First-principles data

When KAgTiSe3 [P21/m] is calculated with r2SCAN+rVV10, the calculated VBM–CBM gap is 0.36 eV. We ran r2SCAN meta-GGA on Ga₅Al₂ [C2/c] and found that its bulk modulus is 63 GPa. When LaMgBi₂ [P4/nmm] is calculated with r2SCAN+rVV10, the magnetic moment is 0.11 Bohr magnetons per atom. When TlAuVCl₆ [P1] is calculated with r2SCAN+U+rVV10, the VBM-referenced center of mass of the occupied V 3d partial DOS is -2.86 eV, the number of 3p electrons per chlorine atom in filled states is 5.4 and the VBM-referenced center of mass of the occupied Cl 3p partial DOS is -2.67 eV. We ran r2SCAN+U on Sr2LaWO6 [P-1] and found that its antiferromagnetic ordering temperature is 13 K, its mean-field transition temperature T_MF is 20 K, its Curie–Weiss temperature is -8.7 K and its bandwidth of spin-wave excitations is 6.8 meV. When La₃MgC [C2/m] is calculated with r2SCAN meta-GGA, the Bader volume averaged over La sites is 29.9 Å^3, the Bader volume averaged over Mg sites is 34.3 Å^3 and the Bader volume averaged over C sites is 19.0 Å^3. We ran r2SCAN meta-GGA on Ti₂CdC MAX phase and found that its Re(ε) at 633 nm is 0.36 and its ε″(633 nm) is 14. We ran r2SCAN meta-GGA on Ni₂PdCu [P4/mmm] and found that its closest Ni–Ni contact distance is 2.55 Å and its minimum palladium–copper bond distance d_min is 2.55 Å. We ran r2SCAN meta-GGA on Ti₂PdSi₂ [P4/mbm] and found that its stiffness matrix element C11 is 302 GPa, its stiffness matrix element C12 is 107 GPa, its stiffness matrix element C13 is 117 GPa, its stiffness matrix element C33 is 231 GPa, its stiffness matrix element C44 is 126 GPa and its stiffness matrix element C66 is 111 GPa. We ran r2SCAN+rVV10 on Cs₂TlPbBr₆ [P2₁/c] and found that its occupied Pb 6s band center relative to the Fermi level is -7.14 eV, its number of 6p electrons per lead atom in filled states is 1.5, its number of 4p electrons per bromine atom in filled states is 5.5 and its occupied Br 4p band center relative to the Fermi level is -2.22 eV. We ran r2SCAN+U+rVV10 on RbAgMnBr₆ [P312] and found that its magnetization is 0.12 T. We ran r2SCAN+rVV10 on Cs₃RuO₃ [Cmcm] and found that its ΔE to next VB (same spin) is 0.00 eV.